Computed values

formula & system & theory & remark & result \\
\hline
gas-phase dissociative electron attachment e⁻ + InMe2(AsH3) → InMe2⁻ + AsH3 & - & CCSD(T)//ωB97X-D3(BJ) & not checked against measurements & 0 K thermochemical threshold energy -1.15 eV \\
amorphous In-Ga-Zn-O (In:Ga:Zn = 3:1:2) & O atom (bonded to 3 In and 1 Zn; 3.33 Å from the defect) at an O vacancy (charge 0; the missing O was bonded to 3 In and 1 Zn; nearest metals Zn at 1.6 Å, In at 1.9 Å, In at 2.5 Å, In at 2.9 Å and In at 3.1 Å) & LAK on r2SCAN geometries & such values missed their lab check; a learned potential made the glass; it may ionize in a larger cell; the sign means little, as η is near 1 & nuclear quadrupole coupling constant C_Q of ¹⁷O -2.98 MHz \\
alpha-arsenic triselenide & N_Se, 4e site, 2 × As at avg. 2.41 Å, all Δμ = 0 vs. the pure elements & rev-vdW-DF2 with HSE06 band edges & not checked against measurements & defect formation energy at mid-gap 1.68 eV; ground-state defect charge for EF − EV = Eg/2 -1 e \\
clean (0001) facet of Co & reaction Mo(C6H6)2 → C12H11Mo* + H* (by C-H scission), 0.84 nm² supercell, gas pressure 10 Pa & transition-state theory on r2SCAN+rVV10 & this method missed its lab check on sticking probabilities; a higher saddle may lie on the way; crowded by its periodic images & log10(k_−1/s⁻¹) for the reverse step at 250 °C 7.4 \\
phosphorus-doped oxide (PSG) with 1 P per 8 Si (Si32P4O74 cell) & reaction Si-O + HCl → Si-Cl + H-O of one molecule with one Si-O bond, one representative site, d(Si–O) = 1.63 Å, ∠Si–O–Si = 156°, attacked Si bound to 4 O, leaving O to 2 Si & transition-state theory on r2SCAN+rVV10 & not checked against measurements; the glass is a bond-switching model; the highest of 3 saddles; rough, as the saddle's unstable mode wasn't resolved; a higher saddle may lie on the way; no tunnelling or back reaction & log₁₀(k0/s⁻¹) at 25 °C, with the zero-point term absorbed into the prefactor k0 10.4; log10(k/s⁻¹) at 400 °C, with the molecule already next to the bond -6.0; log10 per-bond rate (s⁻¹, equilibrated with 1 bar of gas, 400 °C) -9.4; log₁₀(k0/s⁻¹) at 400 °C, with the zero-point term absorbed into the prefactor k0 10.9; log10(k/s⁻¹) at 900 °C, with the molecule already next to the bond 1.4; log10 per-bond rate (s⁻¹, equilibrated with 1 bar of gas, 900 °C) -3.2 \\
HF on non-crystalline Si3N4 with surface densities of 4.3 F and 4.3 NH per nm² & non-dissociative adsorption, θ = 0.86 nm⁻² & CCSD(T)-corrected RPA+rSE//r2SCAN+rVV10 & not checked against measurements; one small patch, and a learned potential made the glass; the surface is metastable, as it has a lower form & electronic adsorption energy ΔE_ads, exothermic negative -0.50 eV \\
aqueous-phase scission of the silicon–oxygen bond in Si(OSiH3)2F-OSiH3 (a molecular model for SiO2) by HCl & 3 more waters included explicitly, 1 mol dm⁻³ etchant with its components already associated, proceeds associatively & LC-ωPBE-D3(BJ)/SMD//B3LYP-D4 & this method missed its lab check; in ωB97M-V/SMD it lies below a neighboring minimum, so is no barrier from that side & ΔG_TS1 relative to the sum of the isolated reactants (Si–Cl bond making, T = 25 °C) 77.3 kJ mol⁻¹ \\
Σ19 [1-10] symmetric tilt boundary on (116) planes in face-centered cubic Rh & - & RPBE & not checked against measurements & W_sep (work of separation) 3.33 J/m2 \\
dissociation of cyclo[CH2CH2CHCHCH]* into CpH* and H* on the Mo(321) surface & - & RPBE//rev-vdW-DF2 & - & activation barrier relative to the adsorbed reactant 0.47 eV \\
amorphous In-Ga-Zn-O (In:Ga:Zn = 10:1:1) & O atom (bonded to 4 In at 2.11 to 2.39 Å), quenched structure 1, no defects & LAK on r2SCAN geometries & such values missed their lab check; a learned potential made the glass & nuclear quadrupole coupling constant C_Q of ¹⁷O 3.08 MHz \\
Si(100)-(2×1):H,NH2 (one of each per dimer, NH2 at the same end of every dimer in a row) & band of the twist of NH2 bonded to Hf and Si (one mode per cell) at the reacting site after the step N-H* + HfCl4 → N-HfCl3* + HCl, lateral cell size 1.2 nm² & GGA-PBEsol & not checked against measurements; the product may have lower forms & absolute IR intensity A per cell (E-field perpendicular to the surface) 0.0 km/mol \\
the gas-phase dissociative ionization e⁻ + MoFCl5 → MoCl5 + F⁺ + 2 e⁻ & - & B2GP-PLYP-D3(BJ)//ωB97X-D3(BJ) & not checked against measurements & 0 K thermochemical threshold energy 20.36 eV \\